Calculated properties

Within r²SCAN, La2Pd2SnP (P-6m2) is found to have a volume of 24 Å³ per atom.

Within r²SCAN+U+rVV10, Cs2CaCrBr6 (C2/m) is found to have a hole mass (along a) of 2.4 m_e and a hole mass (along b) of 11 m_e.

La5Ge2Se2 (Cmce) was studied in r²SCAN+rVV10, where its formation energy equals -1.4 eV per atom.

Within r²SCAN+rVV10, CsTlHgSe2 (P2/c) is found to have an electrons per atom (filled shells, Cs 5p) of 6.0, a band centre from the valence band top (filled shells, Cs 5p) of -8.54 eV, an electrons per atom (filled shells, Tl 6s) of 1.8, a band centre from the valence band top (filled shells, Tl 6s) of -4.76 eV, an electrons per atom (filled shells, Tl 6p) of 1.3 and an electrons per atom (filled shells, Hg 5d) of 9.9.